DFT results

MgIrZn (Amm2) was studied in r2SCAN+SOC, where its calculated electronic band gap equals 0.0 eV.